{"formula": "iridium(IV) oxide (IrO2)", "sg": "P4_2/mnm, tetragonal", "xc": "r2SCAN meta-GGA", "ΔHf [eV per atom]": -0.95, "lab value": "formation enthalpy = -240.2 kJ/mol"}
{"formula": "Al3InPAs3", "sg": "Pm, monoclinic", "xc": "MACE-MPA-0 (machine-learned potential)", "ΔHf [eV per atom]": -0.43}